Relaxed structures from a DFT study of Ag on Ta's site at the 1/2⟨111⟩ edge dislocation in Ta (Im-3m)

They can include metastable forms and reference structures, such as a clean host or a free molecule. Learned potentials proposed many of the starting structures, and made any amorphous part.

The defect in the dipole's cell (AgTa413), relaxed in PBEsol with the first 230 atoms held:
414
Lattice="32.7401 0 0 0.522 27.8847 -2.6796 0 0 8.0389" pbc="T T T"
Ta 11.855 17.828 -1.352
Ta 14.636 17.769 -1.359
Ta 6.124 22.392 -1.351
Ta 14.77 22.425 -1.352
Ta 9.01 22.459 -1.354
Ta 11.891 22.471 -1.352
Ta 20.839 26.683 -1.354
Ta 3.021 26.77 -1.357
Ta 6.016 26.922 -1.368
Ta 8.977 27.024 -1.365
Ta 6.289 17.736 -1.341
Ta 9.064 17.816 -1.35
Ta 17.841 26.846 -1.341
Ta 11.919 27.045 -1.347
Ta 14.866 26.98 -1.337
Ta 6.184 5.792 -0.051
Ta 9.29 5.956 -0.074
Ta 5.526 10.532 -0.064
Ta 8.22 10.731 -0.057
Ta 27.271 0.84 -0.009
Ta 24.329 0.877 -0.025
Ta 30.217 0.892 0.003
Ta 0.45 1.016 0.001
Ta 21.366 0.99 -0.026
Ta 18.372 1.148 -0.014
Ta 3.452 1.175 -0.011
Ta 6.456 1.334 -0.024
Ta 15.372 1.312 -0.002
Ta 9.433 1.44 -0.022
Ta 12.394 1.43 0
Ta 24.4 5.441 -0.013
Ta 27.278 5.415 -0.011
Ta 30.16 5.448 -0.01
Ta 0.31 5.53 -0.017
Ta 21.514 5.519 -0.007
Ta 3.221 5.647 -0.031
Ta 18.609 5.633 0.006
Ta 15.654 5.775 0.022
Ta 16.301 10.52 0.037
Ta 13.612 10.721 0.035
Ta 10.917 10.816 -0.008
Ta 8.166 15.443 -0.017
Ta 13.68 15.44 -0.005
Ta 10.923 15.487 -0.01
Ta 8.097 20.133 -0.005
Ta 13.757 20.134 -0.019
Ta 10.927 20.164 -0.012
Ta 5.075 24.625 -0.025
Ta 16.786 24.638 0.001
Ta 8.014 24.724 -0.022
Ta 13.852 24.733 -0.004
Ta 10.933 24.766 -0.014
Ta 12.561 5.95 0.053
Ta 7.46 8.271 1.176
Ta 10.058 8.4 1.231
Ta 26.304 3.124 1.326
Ta 29.222 3.143 1.336
Ta 23.382 3.18 1.318
Ta 32.152 3.226 1.341
Ta 20.44 3.291 1.316
Ta 2.375 3.358 1.334
Ta 17.459 3.445 1.331
Ta 5.379 3.523 1.317
Ta 14.437 3.62 1.349
Ta 8.407 3.675 1.308
Ta 11.422 3.705 1.332
Ta 2.052 7.918 1.29
Ta 4.8 8.064 1.252
Ta 7.261 13.045 1.297
Ta 10 13.134 1.318
Ta 15.557 17.735 1.316
Ta 7.211 17.77 1.335
Ta 9.994 17.827 1.328
Ta 12.784 17.816 1.326
Ta 7.087 22.419 1.327
Ta 15.732 22.398 1.326
Ta 9.971 22.469 1.326
Ta 12.85 22.462 1.329
Ta 1.018 26.662 1.331
Ta 4.022 26.824 1.318
Ta 18.84 26.792 1.334
Ta 15.854 26.941 1.343
Ta 7.006 26.964 1.311
Ta 9.959 27.041 1.319
Ta 12.899 27.032 1.338
Ta 17.931 8 1.388
Ta 15.235 8.176 1.435
Ta 15.479 12.982 1.357
Ta 12.756 13.113 1.352
Ta 12.629 8.385 1.503
Ta 4.202 5.692 2.644
Ta 7.202 5.856 2.614
Ta 10.363 5.958 2.646
Ta 6.424 10.602 2.617
Ta 9.121 10.777 2.63
Ta 28.251 0.848 2.677
Ta 22.357 0.944 2.652
Ta 25.311 0.855 2.658
Ta 31.204 0.927 2.684
Ta 1.449 1.067 2.677
Ta 19.371 1.094 2.661
Ta 4.454 1.229 2.664
Ta 16.371 1.258 2.674
Ta 7.45 1.376 2.654
Ta 13.385 1.398 2.68
Ta 10.42 1.453 2.664
Ta 25.359 5.426 2.667
Ta 28.238 5.42 2.67
Ta 22.477 5.488 2.669
Ta 31.122 5.47 2.668
Ta 1.277 5.566 2.659
Ta 19.581 5.592 2.681
Ta 16.645 5.724 2.694
Ta 13.601 5.907 2.734
Ta 17.199 10.456 2.713
Ta 14.51 10.66 2.716
Ta 11.815 10.803 2.696
Ta 6.336 15.366 2.664
Ta 14.595 15.405 2.675
Ta 9.084 15.467 2.664
Ta 11.843 15.481 2.672
Ta 6.216 20.083 2.682
Ta 9.04 20.15 2.671
Ta 14.699 20.112 2.657
Ta 11.871 20.161 2.666
Ta 17.771 24.595 2.679
Ta 6.058 24.664 2.655
Ta 8.988 24.746 2.66
Ta 14.828 24.707 2.678
Ta 11.906 24.763 2.67
Ta 8.321 8.349 3.827
Ta 5.696 8.124 3.917
Ta 27.276 3.122 4.009
Ta 21.424 3.248 3.995
Ta 24.357 3.154 4
Ta 30.196 3.165 4.017
Ta 0.395 3.265 4.02
Ta 3.371 3.411 4.008
Ta 18.457 3.39 4.005
Ta 6.389 3.582 3.99
Ta 15.448 3.561 4.022
Ta 9.412 3.696 3.997
Ta 12.428 3.689 4.02
Ta 2.975 7.963 3.957
Ta 10.906 8.393 4.021
Ta 5.456 12.93 3.983
Ta 16.379 12.921 4.033
Ta 8.17 13.087 3.979
Ta 10.92 13.139 4.009
Ta 13.668 13.081 4.038
Ta 8.136 17.797 4.011
Ta 10.925 17.831 4.008
Ta 13.711 17.797 4.004
Ta 5.159 22.36 4.012
Ta 8.049 22.442 4.005
Ta 13.809 22.446 4.009
Ta 16.695 22.367 4.003
Ta 10.931 22.473 4.006
Ta 2.019 26.716 4.007
Ta 19.839 26.737 4.01
Ta 5.021 26.875 3.994
Ta 16.845 26.896 4.022
Ta 7.993 26.998 3.992
Ta 10.939 27.048 4.005
Ta 13.882 27.01 4.021
Ta 18.849 7.953 4.055
Ta 16.126 8.109 4.093
Ta 13.497 8.335 4.184
Ta 26.291 0.843 5.343
Ta 23.344 0.906 5.332
Ta 20.37 1.039 5.337
Ta 17.372 1.202 5.349
Ta 5.456 1.284 5.339
Ta 8.444 1.413 5.335
Ta 26.318 5.417 5.347
Ta 29.198 5.43 5.35
Ta 23.439 5.462 5.347
Ta 32.085 5.498 5.346
Ta 2.246 5.605 5.333
Ta 5.189 5.74 5.317
Ta 8.249 5.922 5.276
Ta 4.627 10.466 5.299
Ta 7.32 10.672 5.3
Ta 10.018 10.806 5.327
Ta 7.25 15.409 5.342
Ta 10.004 15.482 5.346
Ta 12.814 20.15 5.343
Ta 15.638 20.085 5.333
Ta 9.983 20.16 5.349
Ta 4.088 24.581 5.337
Ta 7.038 24.697 5.336
Ta 9.961 24.76 5.342
Ta 29.233 0.866 5.36
Ta 32.195 0.968 5.363
Ta 2.45 1.121 5.352
Ta 11.407 1.449 5.353
Ta 14.378 1.357 5.36
Ta 20.549 5.554 5.356
Ta 17.63 5.677 5.368
Ta 14.644 5.837 5.394
Ta 11.507 5.959 5.377
Ta 15.404 10.589 5.397
Ta 12.712 10.77 5.39
Ta 15.508 15.362 5.352
Ta 12.762 15.465 5.354
Ta 7.156 20.11 5.358
Ta 15.805 24.675 5.359
Ta 12.879 24.753 5.352
Ta 9.189 8.391 6.52
Ta 3.892 8.011 6.624
Ta 6.586 8.191 6.572
Ta 25.331 3.135 6.682
Ta 28.249 3.129 6.692
Ta 22.405 3.211 6.675
Ta 31.172 3.193 6.699
Ta 1.382 3.31 6.697
Ta 19.451 3.338 6.679
Ta 4.373 3.466 6.682
Ta 16.456 3.501 6.696
Ta 7.401 3.637 6.664
Ta 10.419 3.708 6.684
Ta 13.432 3.663 6.708
Ta 19.771 7.909 6.722
Ta 6.357 12.991 6.659
Ta 14.575 13.037 6.719
Ta 9.083 13.117 6.666
Ta 11.839 13.132 6.7
Ta 17.023 8.051 6.76
Ta 14.357 8.252 6.83
Ta 11.758 8.401 6.805
Ta 25.493 17.115 -1.413
Ta 22.812 17.293 -1.41
Ta 20.108 17.489 -1.39
Ta 17.388 17.65 -1.373
Ta 26.731 21.928 -1.38
Ta 23.574 22.043 -1.402
Ta 20.581 22.207 -1.375
Ta 17.66 22.332 -1.36
Ta 26.804 26.436 -1.358
Ta 23.835 26.526 -1.364
Ta 28.194 17.086 -1.304
Ta 30.878 17.225 -1.318
Ta 0.836 17.426 -1.296
Ta 3.543 17.599 -1.322
Ta 29.97 21.973 -1.273
Ta 33.018 22.149 -1.32
Ta 3.221 22.285 -1.337
Ta 29.767 26.478 -1.338
Ta 32.755 26.607 -1.343
Ta 24.716 19.536 -0.191
Ta 22.083 19.774 -0.099
Ta 19.36 19.931 -0.061
Ta 24.494 10.091 -0.01
Ta 27.282 10.059 -0.012
Ta 30.071 10.094 -0.014
Ta 21.731 10.194 0.003
Ta 32.835 10.199 -0.028
Ta 2.826 10.346 -0.047
Ta 18.999 10.337 0.021
Ta 27.287 14.749 -0.013
Ta 24.553 14.817 -0.036
Ta 30.021 14.815 0.012
Ta 21.83 14.965 -0.038
Ta 32.745 14.964 0.014
Ta 2.708 15.147 0.002
Ta 19.129 15.145 -0.026
Ta 5.426 15.316 -0.012
Ta 16.416 15.312 -0.011
Ta 27.295 19.489 -0.015
Ta 2.489 19.926 0.039
Ta 5.278 20.051 0.007
Ta 16.574 20.053 -0.03
Ta 25.783 24.199 -0.023
Ta 28.801 24.193 0
Ta 22.765 24.322 -0.029
Ta 31.823 24.308 0.008
Ta 2.1 24.48 -0.012
Ta 19.754 24.495 -0.01
Ta 32.504 19.768 0.078
Ta 29.872 19.529 0.17
Ta 26.337 7.725 1.33
Ta 29.169 7.74 1.323
Ta 23.509 7.776 1.338
Ta 31.994 7.806 1.314
Ta 26.368 12.413 1.329
Ta 29.129 12.408 1.324
Ta 23.608 12.479 1.314
Ta 31.874 12.527 1.334
Ta 20.886 12.63 1.33
Ta 1.852 12.688 1.321
Ta 18.18 12.797 1.344
Ta 4.556 12.867 1.308
Ta 26.383 17.087 1.275
Ta 23.702 17.229 1.295
Ta 21.007 17.428 1.275
Ta 18.302 17.6 1.299
Ta 24.609 21.981 1.253
Ta 21.569 22.16 1.299
Ta 4.193 22.324 1.337
Ta 18.63 22.294 1.314
Ta 27.79 26.434 1.333
Ta 24.826 26.488 1.315
Ta 30.76 26.513 1.342
Ta 21.84 26.627 1.321
Ta 20.7 7.87 1.352
Ta 29.083 17.112 1.387
Ta 31.77 17.289 1.388
Ta 1.737 17.486 1.369
Ta 4.457 17.65 1.35
Ta 27.842 21.927 1.356
Ta 31.009 22.033 1.382
Ta 1.268 22.197 1.353
Ta 25.575 19.517 2.484
Ta 1.01 10.243 2.647
Ta 3.728 10.404 2.625
Ta 22.741 14.912 2.642
Ta 20.027 15.084 2.647
Ta 22.975 19.7 2.562
Ta 20.276 19.888 2.603
Ta 17.506 20.017 2.642
Ta 23.772 24.265 2.647
Ta 25.42 10.071 2.668
Ta 28.211 10.06 2.67
Ta 30.995 10.123 2.664
Ta 22.648 10.153 2.679
Ta 19.905 10.285 2.693
Ta 28.213 14.71 2.655
Ta 25.448 14.773 2.651
Ta 30.931 14.854 2.697
Ta 0.911 15.022 2.687
Ta 3.612 15.205 2.678
Ta 17.32 15.259 2.664
Ta 0.668 19.83 2.741
Ta 3.415 19.971 2.705
Ta 26.787 24.182 2.665
Ta 29.805 24.212 2.689
Ta 20.754 24.44 2.664
Ta 32.834 24.369 2.68
Ta 3.097 24.532 2.662
Ta 28.152 19.482 2.778
Ta 30.735 19.614 2.819
Ta 27.281 7.723 4.007
Ta 0.189 7.842 3.989
Ta 21.633 7.835 4.025
Ta 24.45 7.754 4.014
Ta 30.112 7.757 4.001
Ta 27.283 12.399 4.007
Ta 24.53 12.454 3.999
Ta 30.037 12.455 4.014
Ta 21.791 12.577 4.004
Ta 32.779 12.579 4.009
Ta 2.753 12.746 3.996
Ta 19.081 12.74 4.019
Ag 27.287 17.022 4.005
Ta 24.55 17.171 3.961
Ta 21.886 17.365 3.956
Ta 2.644 17.545 4.044
Ta 19.201 17.547 3.973
Ta 5.37 17.695 4.025
Ta 16.475 17.695 3.991
Ta 25.649 21.93 3.95
Ta 22.555 22.109 3.974
Ta 32.03 22.099 4.045
Ta 2.249 22.243 4.028
Ta 19.601 22.252 3.989
Ta 28.777 26.447 4.019
Ta 25.817 26.454 3.996
Ta 22.84 26.573 3.998
Ta 31.755 26.557 4.02
Ta 30.027 17.168 4.055
Ta 32.696 17.361 4.061
Ta 28.931 21.927 4.064
Ta 26.436 19.483 5.234
Ta 23.852 19.62 5.2
Ta 26.353 10.059 5.345
Ta 29.145 10.073 5.346
Ta 31.918 10.157 5.335
Ta 1.921 10.293 5.32
Ta 23.643 14.855 5.319
Ta 20.924 15.022 5.328
Ta 18.226 15.203 5.338
Ta 21.18 19.837 5.276
Ta 18.435 19.976 5.312
Ta 24.781 24.22 5.328
Ta 21.756 24.384 5.338
Ta 23.571 10.12 5.351
Ta 20.816 10.236 5.366
Ta 18.098 10.395 5.388
Ta 26.36 14.71 5.359
Ta 29.124 14.771 5.363
Ta 31.834 14.91 5.372
Ta 1.808 15.084 5.368
Ta 4.519 15.263 5.352
Ta 1.572 19.882 5.413
Ta 4.345 20.014 5.374
Ta 27.797 24.18 5.351
Ta 30.814 24.254 5.371
Ta 1.098 24.425 5.354
Ta 18.76 24.547 5.355
Ta 29.011 19.515 5.53
Ta 31.61 19.693 5.456
Ta 25.393 7.737 6.692
Ta 28.225 7.727 6.685
Ta 22.568 7.801 6.701
Ta 31.052 7.78 6.677
Ta 1.123 7.878 6.661
Ta 25.438 12.408 6.689
Ta 28.198 12.413 6.683
Ta 22.694 12.525 6.68
Ta 30.96 12.48 6.7
Ta 0.944 12.633 6.684
Ta 19.98 12.683 6.693
Ta 3.654 12.804 6.671
Ta 17.278 12.858 6.708

The defect in the dipole's cell (AgTa413), relaxed in PBEsol with the first 232 atoms held:
414
Lattice="32.7401 0 0 0.522 27.8847 -2.6796 0 0 8.0389" pbc="T T T"
Ta 25.494 17.116 -1.394
Ta 26.711 21.93 -1.378
Ta 26.803 26.438 -1.357
Ta 23.833 26.528 -1.364
Ta 3.021 26.77 -1.357
Ta 28.187 17.083 -1.33
Ta 30.885 17.22 -1.304
Ta 0.838 17.426 -1.303
Ta 29.965 21.97 -1.281
Ta 33.022 22.151 -1.322
Ta 29.767 26.477 -1.339
Ta 32.755 26.607 -1.344
Ta 24.707 19.549 -0.19
Ta 6.184 5.792 -0.051
Ta 9.29 5.956 -0.074
Ta 5.526 10.532 -0.064
Ta 27.271 0.84 -0.009
Ta 24.329 0.877 -0.025
Ta 30.217 0.892 0.003
Ta 0.45 1.016 0.001
Ta 21.366 0.99 -0.026
Ta 3.452 1.175 -0.011
Ta 24.4 5.441 -0.013
Ta 27.278 5.415 -0.011
Ta 30.16 5.448 -0.01
Ta 0.31 5.53 -0.017
Ta 21.514 5.519 -0.007
Ta 3.221 5.647 -0.031
Ta 18.609 5.633 0.006
Ta 15.654 5.775 0.022
Ta 24.496 10.09 -0.008
Ta 27.282 10.057 -0.012
Ta 30.071 10.093 -0.016
Ta 21.73 10.191 0.004
Ta 32.836 10.195 -0.029
Ta 2.827 10.346 -0.049
Ta 18.999 10.337 0.022
Ta 27.287 14.749 -0.013
Ta 24.538 14.805 -0.042
Ta 30.036 14.803 0.017
Ta 32.749 14.962 0.012
Ta 27.296 19.495 -0.019
Ta 25.784 24.198 -0.024
Ta 28.8 24.193 -0.001
Ta 31.823 24.31 0.005
Ta 2.1 24.481 -0.013
Ta 12.561 5.95 0.053
Ta 32.509 19.768 0.077
Ta 29.882 19.544 0.167
Ta 7.46 8.271 1.176
Ta 10.058 8.4 1.231
Ta 26.304 3.124 1.326
Ta 29.222 3.143 1.336
Ta 23.382 3.18 1.318
Ta 32.152 3.226 1.341
Ta 20.44 3.291 1.316
Ta 2.375 3.358 1.334
Ta 17.459 3.445 1.331
Ta 5.379 3.523 1.317
Ta 14.437 3.62 1.349
Ta 8.407 3.675 1.308
Ta 11.422 3.705 1.332
Ta 26.337 7.727 1.329
Ta 29.168 7.74 1.324
Ta 23.509 7.775 1.338
Ta 31.992 7.807 1.313
Ta 2.052 7.918 1.29
Ta 4.8 8.064 1.252
Ta 26.363 12.407 1.323
Ta 29.122 12.422 1.332
Ta 23.611 12.481 1.321
Ta 31.87 12.525 1.331
Ta 1.853 12.686 1.319
Ta 26.391 17.084 1.301
Ta 24.613 21.978 1.26
Ta 27.791 26.436 1.332
Ta 24.826 26.488 1.315
Ta 30.761 26.514 1.341
Ta 1.018 26.662 1.331
Ta 20.7 7.869 1.353
Ta 17.931 8 1.388
Ta 15.235 8.176 1.435
Ta 29.084 17.113 1.366
Ta 31.781 17.29 1.379
Ta 1.737 17.488 1.371
Ta 27.856 21.93 1.352
Ta 31.011 22.037 1.38
Ta 1.268 22.199 1.351
Ta 12.629 8.385 1.503
Ta 25.575 19.501 2.494
Ta 4.202 5.692 2.644
Ta 7.202 5.856 2.614
Ta 10.363 5.958 2.646
Ta 1.011 10.242 2.645
Ta 3.728 10.404 2.624
Ta 6.424 10.602 2.617
Ta 25.45 14.774 2.645
Ta 23.775 24.265 2.647
Ta 28.251 0.848 2.677
Ta 22.357 0.944 2.652
Ta 25.311 0.855 2.658
Ta 31.204 0.927 2.684
Ta 1.449 1.067 2.677
Ta 4.454 1.229 2.664
Ta 25.359 5.426 2.667
Ta 28.238 5.42 2.67
Ta 22.477 5.488 2.669
Ta 31.122 5.47 2.668
Ta 1.277 5.566 2.659
Ta 19.581 5.592 2.681
Ta 16.645 5.724 2.694
Ta 13.601 5.907 2.734
Ta 25.423 10.071 2.669
Ta 28.213 10.061 2.667
Ta 30.996 10.12 2.661
Ta 22.649 10.151 2.679
Ta 19.905 10.285 2.695
Ta 28.207 14.755 2.678
Ta 30.944 14.846 2.698
Ta 0.909 15.026 2.688
Ta 0.666 19.828 2.743
Ta 26.79 24.183 2.664
Ta 29.805 24.215 2.688
Ta 32.833 24.369 2.678
Ta 28.145 19.488 2.77
Ta 30.743 19.623 2.818
Ta 8.321 8.349 3.827
Ta 5.696 8.124 3.917
Ta 25.653 21.937 3.944
Ta 27.276 3.122 4.009
Ta 21.424 3.248 3.995
Ta 24.357 3.154 4
Ta 30.196 3.165 4.017
Ta 0.395 3.265 4.02
Ta 3.371 3.411 4.008
Ta 18.457 3.39 4.005
Ta 6.389 3.582 3.99
Ta 15.448 3.561 4.022
Ta 9.412 3.696 3.997
Ta 12.428 3.689 4.02
Ta 27.281 7.724 4.008
Ta 0.189 7.84 3.988
Ta 21.633 7.833 4.026
Ta 24.45 7.754 4.015
Ta 30.111 7.757 4.001
Ta 2.975 7.963 3.957
Ta 10.906 8.393 4.021
Ta 24.526 12.447 4
Ta 27.283 12.402 4.006
Ta 30.04 12.447 4.013
Ta 21.789 12.573 4.006
Ta 32.78 12.575 4.008
Ta 2.755 12.745 3.994
Ta 27.288 17.072 4.005
Ta 24.593 17.164 3.961
Ta 32.027 22.1 4.046
Ta 28.777 26.449 4.018
Ta 25.816 26.456 3.996
Ta 22.84 26.574 3.997
Ta 31.755 26.557 4.019
Ta 2.019 26.716 4.007
Ta 18.849 7.953 4.055
Ta 16.126 8.109 4.093
Ta 29.986 17.161 4.052
Ta 32.679 17.36 4.059
Ta 28.924 21.933 4.071
Ta 13.497 8.335 4.184
Ta 26.445 19.487 5.234
Ta 26.291 0.843 5.343
Ta 23.344 0.906 5.332
Ta 20.37 1.039 5.337
Ta 26.318 5.417 5.347
Ta 29.198 5.43 5.35
Ta 23.439 5.462 5.347
Ta 32.085 5.498 5.346
Ta 2.246 5.605 5.333
Ta 5.189 5.74 5.317
Ta 8.249 5.922 5.276
Ta 26.352 10.06 5.348
Ta 29.143 10.073 5.346
Ta 31.918 10.155 5.336
Ta 1.921 10.292 5.318
Ta 4.627 10.466 5.299
Ta 23.631 14.848 5.316
Ta 26.367 14.756 5.335
Ta 24.78 24.224 5.327
Ta 29.233 0.866 5.36
Ta 32.195 0.968 5.363
Ta 2.45 1.121 5.352
Ta 20.549 5.554 5.356
Ta 17.63 5.677 5.368
Ta 14.644 5.837 5.394
Ta 11.507 5.959 5.377
Ta 23.571 10.117 5.355
Ta 20.815 10.236 5.369
Ta 29.124 14.773 5.369
Ta 31.848 14.901 5.376
Ta 1.809 15.088 5.364
Ta 27.793 24.181 5.35
Ta 30.811 24.254 5.37
Ta 1.099 24.425 5.352
Ta 29.014 19.499 5.517
Ta 31.619 19.701 5.46
Ta 9.189 8.391 6.52
Ta 3.892 8.011 6.624
Ta 6.586 8.191 6.572
Ta 25.331 3.135 6.682
Ta 28.249 3.129 6.692
Ta 22.405 3.211 6.675
Ta 31.172 3.193 6.699
Ta 1.382 3.31 6.697
Ta 19.451 3.338 6.679
Ta 4.373 3.466 6.682
Ta 16.456 3.501 6.696
Ta 7.401 3.637 6.664
Ta 10.419 3.708 6.684
Ta 13.432 3.663 6.708
Ta 25.393 7.737 6.691
Ta 28.225 7.728 6.686
Ta 22.569 7.802 6.701
Ta 31.052 7.78 6.677
Ta 1.123 7.877 6.66
Ta 19.771 7.909 6.722
Ta 25.444 12.422 6.681
Ta 28.203 12.407 6.689
Ta 22.698 12.524 6.682
Ta 30.956 12.482 6.692
Ta 0.948 12.629 6.683
Ta 3.656 12.804 6.67
Ta 17.023 8.051 6.76
Ta 14.357 8.252 6.83
Ta 11.758 8.401 6.805
Ta 22.802 17.295 -1.402
Ta 20.106 17.491 -1.394
Ta 17.379 17.655 -1.377
Ta 14.641 17.764 -1.357
Ta 23.568 22.047 -1.4
Ta 20.573 22.21 -1.373
Ta 17.65 22.327 -1.364
Ta 9.02 22.453 -1.35
Ta 20.839 26.682 -1.353
Ta 6.016 26.922 -1.369
Ta 8.978 27.02 -1.367
Ta 3.545 17.599 -1.322
Ta 6.288 17.735 -1.336
Ta 9.073 17.817 -1.346
Ta 11.847 17.79 -1.332
Ta 3.224 22.286 -1.337
Ta 6.126 22.393 -1.346
Ta 14.772 22.428 -1.348
Ta 11.879 22.503 -1.33
Ta 17.84 26.844 -1.341
Ta 11.92 27.046 -1.35
Ta 14.866 26.98 -1.336
Ta 8.219 10.73 -0.056
Ta 22.079 19.775 -0.099
Ta 19.355 19.933 -0.059
Ta 18.371 1.146 -0.013
Ta 6.457 1.332 -0.025
Ta 15.371 1.311 -0.002
Ta 9.434 1.439 -0.023
Ta 12.394 1.43 0
Ta 16.301 10.522 0.037
Ta 13.612 10.721 0.034
Ta 10.917 10.817 -0.007
Ta 21.824 14.965 -0.038
Ta 2.71 15.147 0.001
Ta 19.125 15.148 -0.027
Ta 5.425 15.317 -0.011
Ta 16.421 15.309 -0.006
Ta 8.163 15.445 -0.016
Ta 13.676 15.448 -0.01
Ta 10.919 15.478 -0.004
Ta 2.491 19.928 0.039
Ta 5.283 20.051 0.011
Ta 8.107 20.131 -0.006
Ta 13.771 20.132 0.026
Ta 16.57 20.051 -0.049
Ta 10.924 20.159 -0.015
Ta 22.762 24.323 -0.027
Ta 19.752 24.494 -0.009
Ta 5.077 24.625 -0.024
Ta 16.791 24.644 0.007
Ta 8.016 24.721 -0.021
Ta 13.848 24.723 -0.012
Ta 10.933 24.771 -0.009
Ta 20.883 12.626 1.331
Ta 18.178 12.8 1.345
Ta 4.556 12.866 1.307
Ta 7.262 13.047 1.299
Ta 10 13.135 1.318
Ta 23.695 17.224 1.28
Ta 21.005 17.43 1.281
Ta 18.299 17.602 1.298
Ta 15.548 17.745 1.314
Ta 7.214 17.77 1.338
Ta 10.006 17.835 1.332
Ta 12.785 17.818 1.327
Ta 21.562 22.16 1.301
Ta 4.195 22.324 1.337
Ta 18.622 22.293 1.313
Ta 7.093 22.418 1.33
Ta 15.716 22.391 1.326
Ta 9.986 22.459 1.327
Ta 12.85 22.451 1.329
Ta 21.84 26.626 1.322
Ta 4.023 26.824 1.319
Ta 18.838 26.791 1.334
Ta 15.852 26.942 1.344
Ta 7.008 26.962 1.312
Ta 9.96 27.04 1.319
Ta 12.9 27.027 1.338
Ta 15.478 12.985 1.357
Ta 12.756 13.119 1.35
Ta 4.456 17.65 1.352
Ta 9.122 10.778 2.63
Ta 22.727 14.902 2.639
Ta 20.027 15.088 2.649
Ta 22.97 19.71 2.558
Ta 20.271 19.886 2.604
Ta 17.497 20.016 2.646
Ta 11.857 20.157 2.622
Ta 19.372 1.095 2.662
Ta 16.371 1.258 2.674
Ta 7.449 1.378 2.653
Ta 13.385 1.399 2.68
Ta 10.419 1.452 2.665
Ta 17.2 10.456 2.713
Ta 14.51 10.661 2.715
Ta 11.815 10.802 2.696
Ta 3.614 15.206 2.677
Ta 17.325 15.263 2.665
Ta 6.337 15.367 2.667
Ta 14.598 15.397 2.668
Ta 9.078 15.462 2.66
Ta 11.846 15.489 2.678
Ta 3.416 19.972 2.706
Ta 6.219 20.083 2.683
Ta 9.042 20.146 2.691
Ta 14.701 20.107 2.662
Ta 20.751 24.44 2.665
Ta 3.099 24.532 2.662
Ta 17.768 24.592 2.679
Ta 6.061 24.663 2.655
Ta 14.828 24.715 2.673
Ta 8.982 24.752 2.653
Ta 11.909 24.751 2.676
Ta 19.079 12.739 4.021
Ta 5.456 12.93 3.983
Ta 16.378 12.925 4.034
Ta 8.17 13.086 3.981
Ta 10.918 13.139 4.01
Ta 13.666 13.084 4.039
Ta 21.904 17.365 3.959
Ta 2.638 17.546 4.045
Ta 19.208 17.548 3.97
Ta 5.373 17.695 4.026
Ta 16.468 17.699 3.989
Ta 8.148 17.8 4.016
Ta 10.921 17.825 4.007
Ta 13.718 17.758 3.986
Ta 22.557 22.111 3.972
Ta 2.25 22.243 4.027
Ta 19.597 22.253 3.986
Ta 5.165 22.362 4.012
Ta 8.061 22.437 4.01
Ta 16.686 22.362 3.999
Ta 10.93 22.474 4.005
Ta 13.824 22.48 3.989
Ta 19.84 26.736 4.011
Ta 5.021 26.875 3.994
Ta 16.845 26.893 4.025
Ta 7.994 26.996 3.994
Ta 10.939 27.046 4.005
Ta 13.88 27.013 4.023
Ta 23.846 19.631 5.202
Ta 5.456 1.284 5.338
Ta 8.444 1.413 5.334
Ta 7.321 10.673 5.3
Ta 10.02 10.807 5.327
Ta 20.925 15.028 5.326
Ta 18.224 15.207 5.338
Ta 7.251 15.411 5.344
Ta 10.008 15.488 5.348
Ta 21.184 19.836 5.273
Ta 18.443 19.974 5.311
Ag 12.812 20.144 5.343
Ta 15.677 20.082 5.328
Ta 21.755 24.384 5.339
Ta 4.09 24.581 5.338
Ta 7.042 24.695 5.337
Ta 9.97 24.748 5.342
Ta 17.373 1.204 5.35
Ta 11.407 1.45 5.354
Ta 14.378 1.357 5.359
Ta 18.097 10.395 5.388
Ta 15.404 10.59 5.397
Ta 12.712 10.77 5.39
Ta 4.519 15.263 5.352
Ta 15.504 15.369 5.35
Ta 12.763 15.467 5.354
Ta 1.575 19.88 5.411
Ta 4.345 20.014 5.377
Ta 7.147 20.109 5.36
Ta 9.941 20.157 5.355
Ta 18.755 24.545 5.355
Ta 12.878 24.74 5.352
Ta 15.794 24.665 5.36
Ta 19.98 12.682 6.694
Ta 17.279 12.858 6.707
Ta 6.357 12.991 6.658
Ta 14.576 13.039 6.717
Ta 9.083 13.12 6.665
Ta 11.84 13.133 6.698
